At the PET-OMat-S (machine-learned potential) level, neutral V_P (site 5 of 5) in Ga4 In1 P5 (R3m, rhombohedral) (30 atoms per supercell, pure elements as reference) shows a defect formation energy of 2.9 eV.

According to PBEsol, neutral Vac_C (next to 6 V) in C5 Ta3 V2 (R-3m, rhombohedral) (40 atoms per supercell, pure elements as reference) has a defect formation energy of -0.4 eV.

According to PBEsol, a neutral Al vacancy (next to 1 N) in GaAl2N2As (P1) (24-atom cell, from the pure elements) has a defect formation energy of 1.7 eV.

According to r2SCAN-L, neutral V_Nb (site 1 of 3) in Al2 C4 Mo3 Nb3 (P3m1, trigonal) (48 atoms per supercell, pure elements as reference) (remark: doubtful: it includes the strain energy of another functional's geometry) has a defect formation energy of 3.1 eV.

According to PET-OMat-S (machine-learned potential), neutral V_Ag in Ag2 Au1 Ca4 (R-3m, rhombohedral) (28 atoms per supercell, pure elements as reference) has a defect formation energy of 1.0 eV.

According to PBEsol, neutral V_O (site 2 of 3) in Cu2 F2 H3 K1 O8 P2 (C2/m, monoclinic) (36 atoms per supercell, pure elements as reference) has a defect formation energy of 3.9 eV.

At the PBEsol level, neutral Mo_Ru (next to 6 Ru, 4 Ta and 4 W) in Mo1 Ru5 Ta2 W2 (P2/m, monoclinic) (30 atoms per supercell, pure elements as reference) shows a defect formation energy of 0.1 eV.

According to HSE06, a neutral Pb vacancy (next to 3 S and 3 Se) in Pb7SnS6Se2 (P-1) (32-atom cell, from the pure elements) has a defect formation energy of 1.2 eV.

According to rMS-RPBEl, neutral V_P (site 1 of 5) in As1 Ga1 In5 P5 (Pmm2, orthorhombic) (24 atoms per supercell, pure elements as reference) (remark: doubtful: it includes the strain energy of another functional's geometry) has a defect formation energy of 2.2 eV.

According to HSE06, neutral V_Sb (3-fold site) in K1 Sb2 Se4 (P-1, triclinic) (28 atoms per supercell, pure elements as reference) (remark: doubtful: it includes the strain energy of another functional's geometry) has a defect formation energy of 2.1 eV.

According to r2SCAN+SOC, a neutral C vacancy in V2W3CN4 (P3m1) (40-atom cell, from the pure elements) has a defect formation energy of 2.6 eV.

At the MS0 level, neutral Se_S in Ag2 Ge1 Hg1 S2 Se2 (C2, monoclinic) (32 atoms per supercell, pure elements as reference) (remark: doubtful: it includes the strain energy of another functional's geometry) shows a defect formation energy of 0.0 eV.

According to BEEF-vdW, a neutral Te vacancy (site 2 of 3) in W2V2S5Te3 (P3m1) (36-atom cell, from the pure elements) (remark: doubtful: it includes the strain energy of another functional's geometry) has a defect formation energy of 1.4 eV.

At the PET-OMat-S (machine-learned potential) level, neutral Bi_Ni in Bi1 Ni1 Se1 (P213, cubic) (24 atoms per supercell, pure elements as reference) shows a defect formation energy of 2.2 eV.

According to optB88-vdW, neutral V_Ta (next to 1 Ni and 3 Ru) in Ni1 Ru1 Si2 Ta2 (R3m, rhombohedral) (24 atoms per supercell, pure elements as reference) (remark: doubtful: it includes the strain energy of another functional's geometry) has a defect formation energy of 2.5 eV.

According to r2SCAN, a neutral O interstitial in Ba3Sr2Ca (Cmmm) (24-atom cell, from the pure elements) has a defect formation energy of -5.4 eV.